Computed values

O3 Pb1 Zr1 [#148] (uniaxial strain ε = +0.5% along [0001]) was studied in SevenNet-0 (machine-learned potential), where its E$_{strain}$ equals 0.018 meV/atom and its axial stress under uniaxial loading (tensile positive) equals 0.059 GPa.

Within r2SCAN, Mn4Co5 [I4/mmm] (+3.6% uniaxial strain along [100], other dimensions held) is found to have a magnetic moment of 2.57 μB/atom.

Cd1 Fe6 Ga1 [#123] was studied in HSE06 (remark: doubtful: it relaxed to a cell whose proportions differ from the given one's by over 8%), where its C13 equals 117.5 GPa, its C33 equals 140.1 GPa, its C44 equals 111.8 GPa, its highest spin moment of any atom equals 3.171 μ_B and its Voigt-Reuss-Hill Poisson ratio ν$_{VRH}$ equals 0.312.

Cd1 Ni3 O4 [#223] was studied in CHGNet 0.3.0 (machine-learned potential), where its G$_H$ equals 40.68 GPa, its Hill-averaged Young's modulus equals 107.1 GPa, its C11 equals 187.6 GPa, its C12 equals 51.92 GPa, its C44 equals 28.50 GPa and its Voigt-Reuss-Hill Poisson ratio ν$_{VRH}$ equals 0.316.